Computed values

Compound; System; Method; Remark; Activation barrier from the separately adsorbed reactants [eV]
surface reaction HF_ads + O_ads → OH_ads + F_ads on Mo(111); -; r²SCAN+rVV10//rev-vdW-DF2; the same calculation in rev-vdW-DF2 missed its lab check; 0.22
surface step Ru(CH2CHCHCH2)* + O* → Ru(CH2CHCHCH)* + OH* on the (0001) face of ruthenium; -; optB88-vdW//rev-vdW-DF2; the same calculation in rev-vdW-DF2 missed its lab check; 1.54
the reaction RhCl3* + AlH2* → AlH2Cl* + RhCl2* on Rh(111); -; r²SCAN+rVV10//rev-vdW-DF2; "the same calculation in rev-vdW-DF2 missed its lab check; a bond is so stretched that an adsorbate may be little more than its pieces; only an estimate, as no saddle converged; the slab's lower magnetic state isn't used"; 0.10
reaction Ir(hfac)(CO)2* + O* → Ir(CO)2* + CF3C(O)2CHC(CF3)O* on Ir(211); hfac: hexafluoroacetylacetonate; r²SCAN+rVV10//rev-vdW-DF2; "the same calculation in rev-vdW-DF2 missed its lab check; the path may rise further; only an estimate, as no saddle converged"; 1.84